Simulation summary

## Ta26C27 in Fm-3m
DFT-r2SCAN results
energy of formation: -0.64 eV per atom

## NiPd$_2$Si$_3$ (nickel palladium silicide) in P2$_1$/c
DFT-r2SCAN results
energy of formation: -0.47 eV per atom

## InTe2Se in P21/m
r2SCAN+rVV10 results
density: 6.24 g/cm³
energy above competing phases: 84 meV/atom
cohesive energy: 2.86 eV/atom
states at Fermi level: 0.18 per eV per atom

## Ca$_2$YNbO$_6$ (calcium yttrium niobium oxide) in P2$_1$/c, neutral niobium vacancy (VNb)
DFT-r2SCAN results
change of the net moment by a vacancy: 1 μB